First-principles data

Within r2SCAN meta-GGA, orthorhombic TaNb4N5 (Amm2) (-1.6% biaxial strain in the (001) plane) is found to have an average DOS within approximately ±0.2 eV of the Fermi level of 0.075 states/eV per atom, a strain energy of 13.70 meV/atom and an average of the two in-plane principal stresses (tension taken as positive) of -12.69 GPa.
HgTe (P3221) (+2% biaxial strain in the (0001) plane) was studied in DFT (PBE), where its lattice strain Δd/d_0 of the (0001) planes equals -0.740 %.